Calculated properties

cubic hafnium carbide (HfC) (Fm-3m), Cl diffusing interstitially, resting state: Cl_C + kicked-out C by r2SCAN+rVV10 + harmonic transition-state theory on rescaled r2SCAN geometries and vibrations (remark: not checked against measurements; a lower path may have been missed; most of the impurity would be trapped at vacancies, so a measured diffusivity would be lower) => common logarithm of the diffusion constant in m² s⁻¹ at 100 °C -80.5, common logarithm of the diffusion constant in m² s⁻¹ at 400 °C -48.2, common logarithm of the diffusion constant in m² s⁻¹ at 800 °C -33.2, effective activation energy of diffusivity, −kB d(ln D)/d(1/T), at 400 °C 5.37 eV, log₁₀[D₀/(m² s⁻¹)] at 400 °C -8.0
additional Cl atom in a-TiN, neglecting quantum-mechanical tunneling, mean for the set of cells by PBEsol + harmonic transition-state theory on rescaled r2SCAN geometries and vibrations (remark: not checked against measurements; the glass itself settled at a site, which makes this unsure; a most stable site has a host atom moved to another place, and a lower one may have been missed; one hop may have a higher saddle; an unconverged hop may be higher; mostly host atoms move at a saddle, so the prefactor is poor; a site's energy may be too low, if the glass itself settled; the chain of hops may not join up in DFT; for H in metallic glasses such barriers are mostly above the measured ones; a learned potential made the glass; may be off by several orders of magnitude) => decadic logarithm of the 25 °C diffusion constant in m²/s -75.6, decadic logarithm of the 100 °C diffusion constant in m²/s -61.8, decadic logarithm of the 400 °C diffusion constant in m²/s -37.4